Computed values

GAM run on CoPt3Ni3 (space group R3m), (11-20) slab, t_film = 5.3 Å finished: vacuum work function = 4.73 eV
HSE06 run on GeSb2Te4, Va_Ge^{0} defect in a sheet, supercell of 28 atoms (remark: doubtful) finished: vacuum work function = 5.56 eV
r2SCAN+D3(BJ) run on ordered Hf0.5Ti0.5Pd2Al (space group P-6m2), (11-20) slab, t_film = 4.2 Å finished: vacuum work function = 4.55 eV
HSE06 run on FeSi, slab model of the (110) surface, ca. 14 Å thick, outermost iron exchanged for ruthenium (remark: doubtful) finished: vacuum work function = 4.98 eV
HSE03 run on HfCu2 (space group P6/mmm), (11-20) surface, 8.4 Å film finished: vacuum work function = 4.12 eV
r2SCAN run on Ti2TaNb8, (001) film, about 12 Å thick (on the ordered crystal's own axes), with Sc for the outermost Nb finished: vacuum work function = 3.00 eV
PBEsol run on Mg2Rh (space group I4/mmm), (110) slab, t_film = 11.2 Å finished: vacuum work function = 4.08 eV
r2SCAN run on U2SbN2 (space group I4/mmm), (100) slab, t_film = 5.7 Å finished: vacuum work function = 2.98 eV
HSEsol run on SrPt2CuSi2 (space group P-3m1), (10-10) surface, 3.6 Å film (remark: doubtful) finished: vacuum work function = 4.35 eV
r2SCAN+SOC run on Pt3Cu2 (space group R-3m), (0001) slab, t_film = 10.8 Å finished: vacuum work function = 5.71 eV
HSE06 run on LaAu2 (space group Imma), (110) slab, t_film = 9.8 Å finished: vacuum work function = 3.32 eV
r2SCAN run on Mg3Pt7 (space group C2/m), (100) slab, t_film = 6.9 Å finished: vacuum work function = 4.10 eV
BEEF-vdW run on Y4CTe2 (space group C2/m), (110) slab, t_film = 10.9 Å finished: vacuum work function = 2.87 eV
r2SCAN run on Mg8Pt2Bi3 (space group Cmmm), (100) slab, t_film = 13.4 Å finished: vacuum work function = 3.75 eV
LDA run on Ca4Al2N (space group I41/amd), (110) surface, 8.5 Å film finished: vacuum work function = 2.71 eV
r2SCAN+rVV10 run on Ba2NiO4 (space group I4/mmm), (001) slab, t_film = 6.4 Å finished: vacuum work function = 3.14 eV